{"compound": "Ga8O11F2", "space_group": "C2/m", "system": "(001) surface", "method": "r2SCAN+rVV10", "semilocal ionisation energy [eV]": 10.25, "semilocal electron affinity [eV]": 7.14}
{"compound": "PKU-5 (Al4B6O15)", "system": "(11-20) surface", "method": "r2SCAN+rVV10", "remark": "from the mean of two faces 0.8 eV apart; a learned potential puts a cut that couldn't be used 0.29 J/m² lower", "semilocal ionisation energy [eV]": 8.48, "semilocal electron affinity [eV]": 1.96}